Computed values

Q: What does r2SCAN+rVV10 give for C7H10N2O2 [P-1]?
A: The gap slope with pressure is -87.2 meV/GPa, the calculated gap slope with log volume is 1.17 eV, the calculated least direct gap slope with log volume is 0.99 eV and the hydrostatic bulk modulus is 13.4 GPa.

Q: What does DFT-r2SCAN give for Li₆TlIrO₆ [R3̄m, #166]?
A: The gap slope with pressure is -6.9 meV/GPa, the calculated gap slope with log volume is 0.71 eV, the calculated least direct gap slope with log volume is 0.83 eV, the log moment slope with log volume is 0.21 and the hydrostatic bulk modulus is 103 GPa.

Q: What does r2SCAN+rVV10 give for elpasolite Cs₂NaSmCl₆ (remark: 4f levels left out)?
A: The gap slope with pressure is -10.3 meV/GPa, the calculated gap slope with log volume is 0.25 eV, the calculated least direct gap slope with log volume is 0.25 eV and the hydrostatic bulk modulus is 24.0 GPa.

Task: estimate the r2SCAN+rVV10 result for BiAlS₃ [Ama2, #40].
Answer: gap slope with pressure -72.2 meV/GPa, calculated gap slope with log volume 1.66 eV, calculated least direct gap slope with log volume 4.58 eV and hydrostatic bulk modulus 22.9 GPa